Computed values

bare Cu(111) surface, reaction Ru(EtCp)(dmpd) → C14H19Ru* + H* (by C-H scission; Ru(EtCp)(dmpd) = (2,4-dimethylpentadienyl)(ethylcyclopentadienyl)ruthenium) at a full inhibitor layer of acetylacetone (enol) (bound by Hacac → C5H7O2* + ½ H2; 2.7 per nm²), 1.48 nm² supercell, gas pressure 10 Pa by transition-state theory on optB88-vdW//r2SCAN+rVV10 (remark: not checked against measurements; an unconfirmed saddle; the inhibitors move aside, over an unknown barrier; with estimated vibrations) -> Arrhenius parameter Ea for the rate constant from the adsorbed state at 250 °C 2.13 eV, decadic logarithm of the rate coefficient in s⁻¹ for reaction out of the adsorbed state at 250 °C -6.4, log10(k_−1/s⁻¹) for the reverse step at 250 °C 6.4, log10 of the reaction probability at 250 °C -18.6
bare Ru(0001) surface, reaction AlH3(NMe3) → AlH2(NMe3)* + H* (AlH3(NMe3) = trihydrido(trimethylamine)aluminium) at a full inhibitor layer of butanethiol (bound by BuSH → C4H9S* + ½ H2; 5.7 per nm²), 1.57 nm² supercell, gas pressure 10 Pa by transition-state theory on r2SCAN+rVV10 (remark: not checked against measurements; from a constrained structure, not a true saddle; other bonds change too; the inhibitors move aside, over an unknown barrier; the top may be a constrained point on the way into the layer; with estimated vibrations) -> Arrhenius parameter Ea for the rate constant from the adsorbed state at 250 °C 2.24 eV, log₁₀ of the Arrhenius prefactor for the surface reaction starting from the adsorbed state, in s⁻¹, at 250 °C 12.1, decadic logarithm of the rate coefficient in s⁻¹ for reaction out of the adsorbed state at 250 °C -9.6, log10(k_−1/s⁻¹) for the reverse step at 250 °C -10.7, log10 of the reaction probability at 250 °C -23.9
amorphous HfO2 surface with an OH density of 6.7 nm⁻², reaction CHO2* + H2O → HCOOH + OH* at a full inhibitor layer of HCOOH (bound by HCOOH + OH* → CHO2* + H2O; 6.7 per nm²), 1.19 nm² supercell, gas pressure 10 Pa by transition-state theory on rev-vdW-DF2//r2SCAN+rVV10 (remark: r2SCAN+rVV10 missed its lab check on layers' densities and losses; a higher saddle may lie on the way; an unconfirmed saddle; one patch of a glass that a learned potential made; with estimated vibrations) -> Arrhenius parameter Ea for the rate constant from the adsorbed state at 250 °C 1.24 eV, decadic logarithm of the rate coefficient in s⁻¹ for reaction out of the adsorbed state at 250 °C 3.4, log10(k_−1/s⁻¹) for the reverse step at 250 °C 7.6, log10 of the reaction probability at 250 °C -8.4
bare W(110), reaction CH3S* + H2 → MeSH + H* at a full inhibitor layer of methanethiol (bound by MeSH → CH3S* + ½ H2; 8.1 per nm²), 1.48 nm² cell, gas at 10 Pa by transition-state theory on rev-vdW-DF2//r2SCAN+rVV10 (remark: r2SCAN+rVV10 missed its lab check on layers' densities and losses; a higher saddle may lie on the way) -> Arrhenius parameter Ea for the rate constant from the adsorbed state at 250 °C 1.32 eV, decadic logarithm of the rate coefficient in s⁻¹ for reaction out of the adsorbed state at 250 °C -1.8, log10(k_−1/s⁻¹) for the reverse step at 250 °C 7.8, log10 of the reaction probability at 250 °C -15.0